SnZr3O8 [P1] by G0W0 with spin-orbit coupling => theoretical VBM–CBM gap 5.6 eV
AuCo3Fe8 [P4/mmm] by r2SCAN => net spin moment 2.3 Bohr magnetons per atom
AsTeSe4 [C2/m], (310) surface plane by r²SCAN+D4 (remark: perhaps lowered by a distortion) => surface energy γ 0.2 J m⁻²
AlNiSi [P4/nmm], (112) surface plane, treated as non-magnetic by r2SCAN => work function φ 4.8 eV
Sc2O3 (scandium sesquioxide) [Pna21] by r2SCAN => ε_inf 4.19, lowest zone-center optical phonon frequency 86 cm^-1, highest optical phonon frequency for q → 0 including the nonanalytic term 780 cm^-1, average frequency ω_avg of the polar lattice vibrations 214 cm^-1 [lab value: Sc2O3 (Ia-3): electronic permittivity 4 (square of refractive index)]
rock-salt tantalum(IV) carbide, spin-orbit: if heavy by the bands' velocities (r²SCAN, with PBEsol's spin-orbit correction) => Drude plasma frequency from r2SCAN, SOC-corrected where applicable 8.40 eV
InAsSe3 [R3m] by r²SCAN+rVV10 => ρ_calc 5.85 g cm⁻³, energy above the convex hull of competing phases 27 meV/atom, cohesive energy (E_coh) 3.14 eV/atom
Mg4B6O13 [I-43m] by first-order quasi-harmonic phonons in HSE06 (with r²SCAN's k-mesh correction) => HSE06 equilibrium volume at 300 K with phonon contributions 9.17 A^3/atom, fraction of the positive expansion contribution compensated by NTE modes (mode Grüneisen parameter γi < 0) at 300 K, calculated with HSE06 12 %, HSE06 a-axis CTE at 300 K 3.0 10⁻⁶/K, coefficient of linear thermal expansion αb along b at 300 K calculated with the HSE06 hybrid functional 3.0 10⁻⁶/K, HSE06 αc at 300 K 3.0 10⁻⁶/K, HSE06 minimum directional coefficient of thermal expansion α_min at 300 K 3.0 10⁻⁶/K
ordered SiTe0.5S1.5 [C2] by r²SCAN+rVV10 => modulus of rigidity (G) 19 GPa, Young's modulus E 47 GPa
Rb2CoO4 [Pnma] by r²SCAN+U => E_f -1.1 eV/atom
In3KSe4 [I422] by r²SCAN+rVV10 => E_f -0.8 eV/atom
InK5Se4 [P21/c], (320) surface plane by r²SCAN+rVV10 => surface energy γ 0.3 J m⁻²
SnPrKSe3 [P3m1] by r²SCAN+rVV10 => ρ_calc 4.92 g cm⁻³, energy above the convex hull of competing phases 41 meV/atom
Zr3B4S [R-3m] by r2SCAN => modulus of rigidity (G) 162 GPa, Young's modulus E 384 GPa
AuPt2CaB [P4mm] by fully quasi-harmonic phonons in HSE06 (with r²SCAN's k-mesh correction) => αV/3 (300 K, full QHA, HSE06) 10.4 10⁻⁶/K
SnIrPa [F-43m] by r²SCAN, intrinsic part, bands filled at 300 K => spin Hall conductivity σSH from the r2SCAN meta-GGA 15 ħ/e S/cm, r²SCAN intrinsic SHC for a spin current polarized along its flow direction 0 ħ/e S/cm
SnHf2B [P63/mmc] by r2SCAN => net spin moment 0.0 Bohr magnetons per atom
ZrHfScN3 [P3m1], spin-orbit: if heavy by the Boltzmann equation for a metal (r²SCAN, scaled by Ziman's formula, with PBEsol's spin-orbit correction) => phonon-limited electrical resistivity at 77 K from the Ziman formula 1.57 μΩ cm
CuBe2BS4 [I-42m] by r²SCAN+rVV10 => E_f -0.9 eV/atom
Be3TeSe2 [Cc], temperature: 300 by r²SCAN+rVV10 => phonon thermal conductivity κph in the direction where it is highest, from the Boltzmann equation with r2SCAN at 300 K 44.49 W/m-K, r2SCAN-BTE orientationally averaged lattice thermal conductivity at 300 K in the isotopically pure limit 64.32 W/m-K, fractional four-phonon contribution to the inverse lifetime of heat-carrying phonons at 300 K from Boltzmann transport theory at the r2SCAN level 5.5 %, phonon mean-free-path at a normalised accumulated thermal conductivity of 0.5 at 300 K (Peierls–Boltzmann equation, r²SCAN) 219.0 nm, r2SCAN phonon thermal conductivity in the a direction at 300 K from Boltzmann transport theory 43.21 W/m-K, lattice thermal conductivity along the b axis at 300 K (BTE, r2SCAN) 38.74 W/m-K
Sn4CaSe5 [I4/m], temperature: 300 by Boltzmann equation in r²SCAN+rVV10 => mean ratio of phonon line width to phonon frequency at 300 K (DFT-BTE, r2SCAN) 11.28 %
Pb4La4Ti7O24 [P1] by HSE06, on the structure from r²SCANh, of the electrons alone, at long wavelengths => index of refraction calculated with HSE06 2.376, birefringence at the HSE06 level 0.098
ordered Cd0.75Zn0.25Te [P-43m] by r²SCAN+rVV10 => bulk modulus K 45 GPa
PdCu3O4 [Cmmm], temperature: 300 by Boltzmann equation in PET-MAD, on a structure that the potential relaxed and DFT didn't => mean phonon thermal conductivity κph at 300 K from the Peierls-Boltzmann equation with a learned interatomic potential 29.17 W/m-K, maximum directional lattice thermal conductivity κ_lat at T = 300 K (BTE with MLIP force constants) 34.53 W/m-K, κL along the lowest-κ direction at 300 K (MLIP, BTE) 26.36 W/m-K, κL,max/κL,min at 300 K (MLIP, BTE) 1.31, κL,avg (300 K, isotopically pure, BTE, MLIP) 29.92 W/m-K, MLIP-predicted mean relative line width of the phonon modes at 300 K from the Peierls-Boltzmann equation 1.14 %
Al8Sc3Ge [C2/m] by r2SCAN => electrical resistivity due to phonon scattering at 300 K in the direction of highest conductivity, calculated with r²SCAN 11.35 μΩ cm, resistivity anisotropy ρ_max/ρ_min (r2SCAN) 1.10, Ziman resistivity ρe-ph at T = 77 K (r²SCAN) 1.17 μΩ cm, r2SCAN relative temperature coefficient of the electron-phonon resistivity, d(ln ρ)/dT, at 300 K 0.395 % per K, electron transport lifetime τtr at 300 K (Drude model, r2SCAN) 14.6 fs, plasma energy ħω_p (r2SCAN) 5.31 eV
rock-salt radium sulphide, temperature: 300 by Boltzmann equation in r²SCAN => Tr(κL)/3 (r2SCAN, T = 300 K) 6.53 W/m-K, lattice thermal conductivity along the least conductive direction at 300 K (BTE, r2SCAN) 6.53 W/m-K, ratio of maximum to minimum directional lattice thermal conductivity at 300 K from the Boltzmann transport equation with the r2SCAN functional 1.00, mean ratio of phonon line width to phonon frequency at 300 K (DFT-BTE, r2SCAN) 3.63 %, ratio of coherence conductivity κc to total lattice thermal conductivity κL at 300 K (BTE with the r2SCAN functional) 0.80 %
CoBO3 [Pbca] by Boltzmann equation in r²SCAN => ratio of coherence conductivity κc to total lattice thermal conductivity κL at 300 K (BTE with the r2SCAN functional) 1.00 %, mean ratio of phonon line width to phonon frequency at 300 K (DFT-BTE, r2SCAN) 0.40 %
WBaNF5 [Pna21] by HSE06 => theoretical VBM–CBM gap 4.7 eV
α-germanium(II) telluride [R3m], temperature: 300 by Boltzmann equation in PET-MAD, on a structure that the potential relaxed and DFT didn't => proportion of lattice thermal conductivity due to interband phonon tunnelling at 300 K (Boltzmann transport, machine-learned interatomic potential) 1.00 %, four-phonon scattering rate normalized to the total rate for heat-carrying phonons at 300 K (BTE with MLP force constants) 18.0 %, MLIP-BTE mean free path Λ50 at 50% thermal conductivity accumulation at 300 K 15.5 nm, 300 K lattice thermal conductivity (LTC) along a from the Peierls–Boltzmann equation using a machine-learned potential 4.96 W/m-K, bb component of the lattice thermal conductivity tensor at 300 K (BTE with MLIP force constants) 4.96 W/m-K, lattice thermal conductivity κL in the c direction at 300 K from the phonon BTE with a machine learning interatomic potential 2.69 W/m-K [lab value: thermal conductivity 7 W/(m K) (300 K), thermal conductivity 4.4 W/(m K)]
Al4MgSiP6 [C222], temperature: 300 by r2SCAN => phonon thermal conductivity κph in the direction where it is highest, from the Boltzmann equation with r2SCAN at 300 K 52.61 W/m-K, r2SCAN-BTE orientationally averaged lattice thermal conductivity at 300 K in the isotopically pure limit 49.97 W/m-K, fractional four-phonon contribution to the inverse lifetime of heat-carrying phonons at 300 K from Boltzmann transport theory at the r2SCAN level 6.8 %, phonon mean-free-path at a normalised accumulated thermal conductivity of 0.5 at 300 K (Peierls–Boltzmann equation, r²SCAN) 293.8 nm, r2SCAN phonon thermal conductivity in the a direction at 300 K from Boltzmann transport theory 43.07 W/m-K, lattice thermal conductivity along the b axis at 300 K (BTE, r2SCAN) 52.61 W/m-K
PtTe [R-3m], spin-orbit: if heavy by the Boltzmann equation for a metal (on r²SCAN's electron-phonon coupling, with PBEsol's spin-orbit correction) => ρph(300 K) from r2SCAN with any SOC correction 15.40 μΩ cm, electron-phonon resistivity at 300 K along the direction of highest conductivity 12.39 μΩ cm, ratio of the largest to the smallest principal resistivity 2.41, electron λ_mfp (300 K, r2SCAN, any SOC correction applied) 8.8 nm, r2SCAN Drude scattering time τ of electrons at 300 K, including any SOC correction 10.8 fs, r2SCAN square-wire resistivity ρ (w = 8 nm, T = 300 K, any SOC correction included) 24.9 μΩ cm
ZnTc16Zr4Sc3 [P3m1], spin-orbit: if heavy by linear response in r²SCAN => dimensionless e-ph coupling constant 1.37